Calculated properties

With r²SCAN+rVV10, we obtain for SrCaSi(001) (Pnma) (remark: about 0.4 eV more on a face of like energy) a semilocal electron affinity of 1.90 eV and a semilocal ionisation energy of 2.56 eV.
Calculations on GdBN$_2$(01-12) (R-3c) with r²SCAN+rVV10 (remark: about 1.5 eV more on a face of like energy) yield a semilocal electron affinity of 1.01 eV and a semilocal ionisation energy of 3.59 eV.
Calculations on the (10-12) surface of PrCrTeO6 (P-31c) with r²SCAN+rVV10 (remark: 4f levels left out) yield a semilocal electron affinity of 3.41 eV and a semilocal ionisation energy of 6.08 eV.
With r²SCAN+rVV10, we obtain for the (10-12) surface of BaCu2GeS4 (P3121) a semilocal electron affinity of 3.41 eV and a semilocal ionisation energy of 4.93 eV.
With r²SCAN+rVV10, we obtain for the (001) surface of Ba2InO3F (P4/nmm) a semilocal electron affinity of 0.69 eV and a semilocal ionisation energy of 3.55 eV.
Calculations on the (100) surface of Mn2Ti3O8 (C2/m) with r²SCAN+U+rVV10 (remark: about 1.2 eV more on a face of like energy) yield a semilocal electron affinity of 2.81 eV and a semilocal ionisation energy of 4.98 eV.
Calculations on calcite-type InBO$_3$(10-14) with r²SCAN+rVV10 yield a semilocal electron affinity of 4.04 eV and a semilocal ionisation energy of 7.67 eV.
Calculations on normal spinel MgAl$_2$O$_4$(100) with r²SCAN+rVV10 yield a semilocal electron affinity of 0.48 eV and a semilocal ionisation energy of 6.66 eV.
Calculations on a (110)-oriented surface of podlesnoite (BaCa$_2$(CO$_3$)$_2$F$_2$) with r²SCAN+rVV10 (remark: about 1.7 eV more on a face of like energy) yield a semilocal electron affinity of 0.03 eV and a semilocal ionisation energy of 5.42 eV.
Calculations on ZnGa$_2$GeN$_4$(110) (Pmn2$_1$) with r²SCAN+rVV10 yield a semilocal electron affinity of 3.72 eV and a semilocal ionisation energy of 6.04 eV.
Calculations on MgZn$_2$S$_3$(100) (Cmc2$_1$) with r²SCAN+rVV10 yield a semilocal electron affinity of 3.34 eV and a semilocal ionisation energy of 6.66 eV.
Calculations on ordered Sc$_{0.25}$Al$_{0.75}$N(10-1) (Cm) with r2SCAN meta-GGA (remark: from the mean of two faces 1.8 eV apart) yield a semilocal electron affinity of 1.19 eV and a semilocal ionisation energy of 5.45 eV.